Computed values

- ZnMgSeS (R3m, #160), 600 K: DFT-r2SCAN median phonon MFP for thermal transport 38 nm, median group velocity of heat-carrying phonons 2.5 km s⁻¹, τ_median of heat-conducting phonons 16 ps
- Gd4Si3S12 (R3c, #161), 300 K: DFT-r2SCAN median phonon MFP for thermal transport 7.1 nm, median group velocity of heat-carrying phonons 1.7 km s⁻¹, τ_median of heat-conducting phonons 4.6 ps